Calculated properties

- low-density a-InGaZnO₄ model with ρ = 4.75 g·cm⁻³, O atom (bonded to 2 In, 1 Ga and 1 Zn; 1.93 Å from the defect) at interstitial H (charge -1; as a hydroxyl; nearest metals Zn at 2.3 Å, In at 2.6 Å, In at 2.7 Å, In at 2.8 Å and Ga at 2.9 Å): DFT (r2SCAN) (remark: not checked against measurements; a learned potential made the glass; metals trap two of the electrons, and in HSE06 such forms are almost never as stable as charge +1; includes a lasting rearrangement of the glass; without the cell's charged background, about 0.2 eV higher per unit of positive charge; with the core hole its sign may differ) initial-state O 1s binding-energy shift (relative to its element's mean in the defect-free film) 0.14 eV, initial-state O 1s binding-energy shift (relative to the same atom without the defect) -0.02 eV